Simulation summary

Calculations on TaCu2 (space group P6/mmm, no. 191) with DFT (PBEsol) yield a Debye temperature derived from elastic moduli of 372.7 K.

With DFT (PBEsol), we obtain for MgCdZn3Te5 (space group R3m, no. 160) a Debye temperature derived from elastic moduli of 196.2 K.

Calculations on CaMg5Cu2 (space group Immm, no. 71) with DFT (r2SCAN) yield a Debye temperature derived from elastic moduli of 324.3 K.

Calculations on Y2VAsO8 (space group I-4, no. 82) with DFT (r2SCAN) yield a Debye temperature derived from elastic moduli of 542.1 K.

With DFT (PBEsol), we obtain for Zr3RuO (space group Cmcm, no. 63) a Debye temperature derived from elastic moduli of 403.4 K.

Calculations on RbNaCuP (space group P2_1/m, no. 11) with MACE-MPA-0 (machine-learned potential) yield a Debye temperature derived from elastic moduli of 197.1 K.

With PET-MAD-S 1.6 (machine-learned potential), we obtain for Ru4Bi7Pb (space group Cm) a Debye temperature derived from elastic moduli of 250.2 K.

Calculations on Zn2ZrSn3O10 (space group Cm, no. 8) with SevenNet-0 (machine-learned potential) yield a Debye temperature derived from elastic moduli of 395.9 K.

With EAM (force field), we obtain for Pt4NiCo5 (space group Cmmm) a Debye temperature derived from elastic moduli of 289.7 K.

Calculations on Au6InSn3 (space group Cmc2_1, no. 36) with DFT (PBEsol) yield a Debye temperature derived from elastic moduli of 140.7 K.

Calculations on IrAlO4 (space group P2_1/c, no. 14) with MACE-MPA-0 (machine-learned potential) yield a Debye temperature derived from elastic moduli of 505.2 K.

Calculations on Pd4AuSnAs2 (space group Immm, no. 71) with PET-MAD-S 1.6 (machine-learned potential) yield a Debye temperature derived from elastic moduli of 199.8 K.

With optB88-vdW, we obtain for Pd3Pt3AlIn (space group C2/m, no. 12) a Debye temperature derived from elastic moduli of 270.8 K.

With MACE-MPA-0 (machine-learned potential), we obtain for Co2Ir3Al5 (space group C2/m, no. 12) a Debye temperature derived from elastic moduli of 447.6 K.

With PET-MAD-S 1.6 (machine-learned potential), we obtain for ScCu3Ag2 (space group R3m, no. 160) a Debye temperature derived from elastic moduli of 301.5 K.

With DFT (PBEsol), we obtain for Li2MgZrSe4 (space group P2/m) a Debye temperature derived from elastic moduli of 310.8 K.

Calculations on CuAgAl2S2Te2 (space group P1, no. 1) with hybrid DFT (HSE06) yield a Debye temperature derived from elastic moduli of 263.4 K.

With DFT (PBEsol), we obtain for Ag8In2Sn (space group C2/m, no. 12) a Debye temperature derived from elastic moduli of 203.5 K.

With PET-OMAD-S (machine-learned potential), we obtain for Cd6S5Se (space group C222, no. 21) a Debye temperature derived from elastic moduli of 204.4 K.

Calculations on PdGeBi (space group C2/m, no. 12) with DFT (PBEsol) yield a Debye temperature derived from elastic moduli of 186.1 K.

With DFT (PBEsol), we obtain for Hf4RhPd (space group Cmmm, no. 65) a Debye temperature derived from elastic moduli of 275.0 K.

With SevenNet-l3i5 (machine-learned potential), we obtain for Y3MgZnGa (space group Cm, no. 8) a Debye temperature derived from elastic moduli of 228.3 K.

With MACE-MPA-0 (machine-learned potential), we obtain for Ti3Co2Si3 (space group Cmcm, no. 63) a Debye temperature derived from elastic moduli of 564.8 K.

Calculations on Nb5C2 (space group C2/c, no. 15) with DFT (PBEsol) yield a Debye temperature derived from elastic moduli of 424.6 K.